{"formula": "pristine Pt(111)", "case": "surface Pt atom (bonded to 9 Pt, and to In of the adsorbate; level with the adsorbate-free surface's top heavy atom; one of 3 alike) beside reacted InMe3 (split into CH3In (on Pt) and 2 × CH3 (on Pt)), adsorption density 0.94 nm⁻²", "xc": "r2SCAN on r2SCAN+rVV10 geometries", "remark": "other products may be lower", "Pt Bader charge (ground state) [e]": -0.22, "Bader charge on core-ionised Pt, counting the hole's positive charge [e]": -0.13, "initial-state ΔBE(Pt 4f7/2) range across like atoms (max − min) [eV]": 0.07}
{"formula": "cubic Mo3Si (trimolybdenum silicide)", "sg": "Pm-3n, #223", "case": "Pt at the Mo position (Pt_Mo)", "xc": "DFT (r2SCAN)", "QTAIM atomic charge q(Pt) [e]": -1.13, "local magnetic moment on Pt [μ_B]": 0, "defect relaxation volume [Å³]": 1.2, "minimum Pt-Mo distance [Å]": 2.53, "minimum Pt-Si distance [Å]": 2.73}